Calculated properties

We ran DFT-PBEsol on Mg3Se2S in Pm and found that its enthalpy of formation is -1.3 eV per atom.
When Ru5Pt2Ni in R-3m is calculated with MACE-MPA-0 (machine-learned potential), the lowest ω_opt(Γ) (< 0 if imaginary) is -32.45 cm⁻¹.
When Rb2O8IBr in I-4m2 (at a pressure of 2.5 GPa) is calculated with PET-OMAD-S (machine-learned potential), the V/N is 18 Å³ per atom.
When Y2SeO6 in I-42m (on the lattice of Y2SO6) is calculated with hybrid DFT (HSE06), the calculated E_g is 5.9 eV.
We ran PET-OMat-S (machine-learned potential) on YLi2Ga2 in I4/mmm and found that its enthalpy of formation is -0.3 eV per atom.
We ran MACE-MPA-0 (machine-learned potential) on CuVO3 in Im-3 ((111) biaxial strain, ε = -0.8%) (remark: doubtful: the cells may differ in a second way, such as a distortion that only some of them made, so their differences needn't come from the stated change) and found that its V/N is 10 Å³ per atom.
When C4H20Cl6Ir2O6 in P-1 is calculated with rVV10 (remark: doubtful), the electron band mass is 3.51 m0.
When Ca2Al3Ga5 in Amm2 ((010) biaxial strain, ε = +1%) is calculated with optPBE-vdW, the V/N is 21 Å³ per atom.
When RuBi2O6 in C2/m (+0.8% biaxial strain in the (100) plane) is calculated with DFT (r2SCAN), the V/N is 13 Å³ per atom.
When Mg7S5SeTe in R3m is calculated with DFT (LDA) (remark: doubtful: it includes the strain energy of another functional's geometry), the enthalpy of formation is -1.5 eV per atom.
We ran MS0 on W2MoVTe8 in P3m1 ((0001) biaxial strain, ε = -0.75%) and found that its net spin moment is 0.1 μ_B/atom.
We ran hybrid DFT (HSE06) on Co2PtPd in P4/mmm and found that its electronic density of states near the Fermi level (within about 0.2 eV) is 0.454 states/eV per atom, its spin polarization near E_F is -53.62 % and its largest on-site spin moment is 2.377 μB.